DFT results

compound	symmetry	system	method	result	experiment
In4SnO8	C2/m	-	HSE06	net spin moment 0.0 μB/atom	-
intermetallic Fe2Ni5	C2/c	(31-2) surface plane	r2SCAN	WF 4.7 eV	-
Ca2IrO5	Pnma	(210) surface	r2SCAN	γ_surf 0.8 J m⁻²	-
MgPtF6 (magnesium platinum fluoride)	R-3	-	r2SCAN-L	sensitivity of ¹⁹F chemical shielding to volume expansion 0.93 ppm per %; Ω_max(¹⁹F) 203 ppm	-
intermetallic Ca3ScPd4	P4/mmm	-	r2SCAN	ρ(300 K) for 8 nm × 8 nm wire (r2SCAN, SOC-corrected where applicable) 16.5 μΩ cm; τ_Drude(300 K) 20.4 fs; electrical resistivity due to phonon scattering at 77 K in the Ziman approximation, using r2SCAN with any correction for spin-orbit interaction 2.15 μΩ cm; unscreened plasma frequency ω_p from the r²SCAN functional 4.73 eV; temperature coefficient of the phonon-limited resistivity at 300 K (r2SCAN, with any spin-orbit correction) 0.348 % per K; maximum-to-minimum directional resistivity ratio from r2SCAN with any spin-orbit coupling correction 1.16	-
AlGeP	P3m1	-	r2SCAN	lattice contribution to the thermal conductivity at 300 K, maximized over direction (Boltzmann equation, r2SCAN functional) 54.84 W/m-K	-
AuCl2	P-1	-	r2SCAN+rVV10	density 6.00 g/cm3; energy relative to competing phases -16 meV/atom; cohesion energy 2.57 eV atom⁻¹	AuCl2 (phase not stated): density 5.1 g/cm³ (288 to 298 K)
diamond-cubic Ge	-	(110) surface plane	r2SCAN	γ_surf 1.2 J m⁻²	Ge (Fd-3m): surface energy 1.06 J/m² ({111} implied)
NdTmTe3 (neodymium thulium telluride)	Pnma	-	r2SCAN+rVV10	density 7.35 g/cm3; energy relative to competing phases 94 meV/atom	-
NdGaTe2	P21/m	-	Boltzmann equation in r2SCAN+rVV10	relative coherence contribution to the lattice thermal conductivity at 300 K (BTE, r2SCAN) 13.48 %; maximum-to-minimum directional phonon thermal conductivity ratio at 300 K from vdW-corrected r²SCAN 1.15; lattice thermal conductivity along the least conductive direction at 300 K (dispersion-corrected r2SCAN) 1.13 W/m-K; average frequency-normalised phonon broadening at 300 K from r2SCAN including dispersion interactions 6.3 %; r2SCAN BTE lattice thermal conductivity at 300 K, averaged over x, y and z 1.22 W/m-K	-
ScSbS3	Pnma	(103) surface plane	r2SCAN+rVV10	γ_surf 0.4 J m⁻²	-
CaZn2N2 (calcium zinc nitride)	P-3m1	-	r2SCAN	density 5.39 g/cm3; energy relative to competing phases -95 meV/atom; cohesion energy 3.47 eV atom⁻¹	-
intermetallic Zr2RhCu	P21/m	-	r2SCAN	net spin moment 0.0 μB/atom	-
ZrNbSb (zirconium niobium antimonide)	I4/mmm	-	r2SCAN, from the optical spectrum	intraband plasma frequency 3.43 eV	-
KTl2MoF6 (potassium thallium molybdenum fluoride)	Fm-3m	-	HSE06 with independent particles	ε_∞ (HSE06-IPA) 2.78; α_HSE06(193 nm) 16.105 per μm	-
WC-type MoP	-	-	r2SCAN	density 7.28 g/cm3; energy relative to competing phases -114 meV/atom; D(E_F) 0.372 per eV per atom	density 7.34 g/cm³
GaTa4Se8	F-43m	-	r2SCAN	ratio of the second-largest to the largest principal plasma energy 1; α_sol (flat surface) 67 %; visible light transmission (VLT) at 10 nm film thickness 44 %; plasmonic FOM (−Re ε/Im ε) at 633 nm 0.00; optical reflectivity at a wavelength of 633 nm 36 %; difference in reflectivity between polarization directions at a wavelength of 633 nm 0 points	-
BaCuSiTe3	Pc	-	HSE06	computed minimum direct band gap 2.27 eV	-
Sr4PtO6	R-3c	-	HSE06	computed band gap 4.0 eV	-
Sr4Nb2O9 (strontium niobium oxide)	P63/m	-	HSE06	computed minimum direct band gap 5.64 eV; density 4.81 g/cm3; energy relative to competing phases -21 meV/atom	-
γ-TiAl	P4/mmm	(100) surface plane	r2SCAN	WF 4.4 eV	-
Bi3InSe6 (bismuth indium selenide)	R3m	-	phonons at Γ and the response to a field (r2SCAN+rVV10)	zero-frequency dielectric constant ε(0) given to AMSET 50.0; effective polar-optical-phonon (POP) energy 20 meV	-
BaLaCuTe3 (barium lanthanum copper telluride)	Pnma	-	HSE06	computed minimum direct band gap 1.42 eV	-
Cu2Al2SeS3	C2	-	AMSET without the carriers' screening of phonons (r2SCAN's bands fitted to HSE06's, with spin-orbit coupling)	μ_h (AMSET, 600 K) 11 cm2/V·s; maximum p-type power factor at 600 K from AMSET 13.7 μW/(cm K²); AMSET-predicted Seebeck coefficient α at n_h = 10¹⁹ cm⁻³ and T = 600 K 463 μV K⁻¹; figure of merit zT at 600 K and optimal hole doping, using an assumed value of κ_l 0.46; AMSET hole mobility along the second-best axis at 600 K 9 cm2/V·s; intrinsic hole–polar-phonon scattering rate at 600 K 123.7 per ps	-
scheelite HfGeO4	-	-	G0W0@r2SCAN	onset of fast impact ionization (II) by conduction electrons in one-shot GW 9.91 eV; computed E_g (G0W0, as used in the ionization rates) 6.91 eV; G0W0 onset of fast hole-initiated impact ionisation 17.5 eV; G_0W_0 lifetime τ_e at E − E_CBM = 15 eV 1.81 fs	-
Fe2Co5Ge (iron cobalt germanide)	Pbam	-	r2SCAN	shear modulus μ 70 GPa; Young's modulus E 188 GPa	-
SrRh4Si3 (strontium rhodium silicide)	P21/m	-	r2SCAN	K_0 153 GPa	-
intermetallic Ti2Ni3Cu3	Pmm2	-	r2SCAN	computed band gap 0.0 eV	-
MgCd2Se2S	Cmc21	-	derived from AMSET without the carriers' screening of phonons (r2SCAN's bands fitted to HSE06's, with spin-orbit coupling), and from the phonons' Boltzmann equation (r2SCAN)	n-type zT_max at 900 K with κ_lat extrapolated from 300 K 0.241	-
Ba2MgH6 (barium magnesium hydride)	P-3m1	temperature: 300, mass of: H, mass: 16.0	Boltzmann equation in r2SCAN, with H's mass set to 16	coherence fraction κ_C/(κ_P + κ_C) at 300 K from r2SCAN BTE calculations with one element's mass modified 9.53 %; Γ_4ph/Γ_total of heat-carrying phonons at 300 K (r2SCAN, BTE, mass of one element changed) 6.8 %; mean free path above which phonons carry half of the heat at 300 K (Boltzmann transport equation, r²SCAN, altered mass for one element) 15.2 nm; BTE-calculated LTC along the a axis at 300 K using r2SCAN with one element assigned a different mass 2.09 W/m-K; κ_l,b (300 K, BTE, r2SCAN, mass substitution on one element) 2.09 W/m-K; c-axis lattice thermal conductivity at 300 K from the Boltzmann transport equation in r2SCAN with the atomic mass of one element altered 2.55 W/m-K	-
Nb2Te9 (niobium telluride)	P-1	-	r2SCAN+rVV10	density 6.13 g/cm3; energy relative to competing phases 19 meV/atom; cohesion energy 3.61 eV atom⁻¹	-
Mg2(BO3)F	Pnma	-	r2SCAN	density 3.09 g/cm3; energy relative to competing phases 4 meV/atom; cohesion energy 5.82 eV atom⁻¹	-